Computed values

We ran BLYP on the ScHf3Pt2(0 1 0) surface (Pmc21, no. 26) (film thickness 8.1 Å) and found that its electronic DOS in a window of about ±0.2 eV centered on the Fermi energy is 1.158 states/eV per atom.